Computed values

According to r²SCAN+SOC, tetragonal Ca3Pd2Ag (P4/mmm) has a DOS near E_F (about ±0.2 eV) of 0.352 states/eV per atom. According to r²SCAN+SOC, a tetragonal Rh8Cu(1 1 0) slab (I4/mmm) (film thickness 11.3 Å) has a work function Φ of 5.1 eV. At the vdW-DF level, Ca2Ir3Si (R-3m) shows a DOS near E_F (about ±0.4 eV) of 0.628 states/eV per atom. According to vdW-DF3-opt2, a Sr-for-Ba substitution in double perovskite barium indium tantalate (1-in-8 replacement) has a ΔE_sub of 0.3 eV. At the r²SCAN-L level, neutral He in an interstitial position in tetragonal Pd9Ag2Sn (P4/mmm) (24-atom simulation cell, with respect to the elemental phases) (remark: doubtful: it includes the strain energy of another functional's geometry) shows a defect formation energy of 3.3 eV. At the HSE06 level, cubic WRuGe2 (Fm-3m) shows a DOS near E_F (about ±0.4 eV) of 0.949 states/eV per atom. At the r²SCAN level, orthorhombic CoCuInBi (Pmn21) shows a DOS near E_F (about ±0.4 eV) of 0.609 states/eV per atom, a modulus of rigidity (Hill average) of 39.79 GPa, a Hill-averaged Young's modulus of 105.4 GPa, a Poisson's ratio (Hill) of 0.324, a longitudinal sound velocity v_l (polycrystalline) of 3.823 km s⁻¹ and a transverse wave speed c_T in a polycrystalline solid of 1.951 km s⁻¹. According to r²SCAN, Ag4Tl4S6TeSe (P1) has a theoretical density of 6.303 g/cm^3, a mean nearest-neighbour distance of 2.567 Å, a lattice parameter a of 7.312 Å, a lattice parameter b of 7.356 Å, a unit-cell edge length c of 8.532 Å and an average distance d_avg from Se to the 4 nearest atoms of 2.683 Å. At the GGA-PBEsol level, a (10-11)-cut slab of RuRh (thickness ≈ 9 Å, indexed as {20-21} in the underlying hexagonal cell, Ni substituted for the outermost Rh) shows a work function Φ of 4.8 eV. At the PET-OMat-S (machine-learned potential) level, the (3 1 1) surface of cubic BaB6 (barium hexaboride) (Pm-3m) (film thickness 3.8 Å) shows a γ_surf of 1.7 J/m2. At the GGA-PBEsol level, Nb6Mo5Ru (Immm) shows a bulk modulus of 237 GPa. At the MACE-MPA-0 (machine-learned potential) level, Au substituting for Mg (4-fold site) in Mg2TiO4 (P4122) (1 in 8) shows a ΔE_sub of 6.8 eV. According to vdW-DF-cx, a tetragonal SrNi4P2(0 0 1) slab (P42/mnm) (film thickness 5.2 Å) (remark: doubtful: it includes the strain energy of another functional's geometry) has a γ_surf of 1.9 J/m2. According to SCAN+rVV10, pilsenite (Bi4Te3) (R-3m) has a calculated energy gap between occupied and unoccupied states of 0.000 eV. According to LDA, neutral H in an interstitial position in tetragonal Y2Co4Si3P (P4mm) (supercell of 40 atoms) (remark: doubtful: the average over energy may be far from the value at the Fermi level itself, and can even change the other way) has a spin polarization around the Fermi energy of 6.01 %. At the rev-vdW-DF2 level, CuSbSTe (C2/m) shows a mean atomic volume of 25 Å³/atom.